Ti₃Mo₃Co₇ in R3m, rhombohedral, +1.5% isotropic strain within the (11-20) plane / GGA-PBEsol / density of states within about 0.4 eV of the Fermi level: 1.397 states/eV per atom / energy relative to the unstrained cell: 7.642 meV/atom / mean in-plane stress, positive in tension: 6.395 GPa
Ta2O5 in Pmmn / GGA-PBEsol / static dielectric constant: 97.9; vs expt.: Ta2O5 (phase not stated): static permittivity 25 (298 K, approximate)
ZrGe₃O₈ in C222, orthorhombic / GGA-PBEsol / electron effective mass: 0.39 electron masses
GeBiInSe₄, two-dimensional crystal / GGA-PBE (remark: doubtful: the gap is so narrow that the bands may be inverted) / hole mass (harmonic mean over directions): 0.600 m_e
La₂NiO₄ in Fmmm, orthorhombic, +2.4% isotropic strain within the (110) plane / GGA-PBEsol / lattice constant a: 5.271 Å / lattice constant b: 5.542 Å / lattice constant c: 12.71 Å / density: 7.164 g/cm³ / mean distance to the nearest neighbour: 2.143 Å / shortest distance from Ni to its first shell of neighbours: 1.912 Å; vs expt.: unstrained La2NiO4 (Fmmm): density 7.02 g/cm³ (powder, 298 K, from literature cell parameters, X-ray density)
YScInN₃ in P3m1, trigonal, -2.4% isotropic strain within the (11-20) plane / B3LYP / theoretical smallest direct gap: 3.637 eV
WGe in P-6m2 / GGA-PBE (remark: without LO-TO splitting) / highest zone-center phonon: 267 cm⁻¹
scheelite-type ZrSiO₄ / PBE0@PBE / theoretical smallest direct gap: 7.268 eV
Ni₃Fe in Fm-3m, cubic / GGA-PBE (remark: doubtful) / density of states within about 0.2 eV of the Fermi level: 0.992 states/eV per atom / spin polarisation near the Fermi level: -60.31 %
ordered Hf₀.₂₅Ti₀.₇₅N in Pm-3m, cubic / GFN1-xTB (tight binding) / volume: 9.4 Å³ per atom
SnSi₃C₂Ge₂ in P3m1, trigonal / r2SCAN meta-GGA (remark: doubtful: it includes the strain energy of another functional's geometry) / formation energy: 0.22 eV per atom
YScSi₂O₇ in C2, monoclinic, +3.6% equibiaxial strain in (001), other strain components zero / r2SCAN meta-GGA / electron effective mass: 2.31 electron masses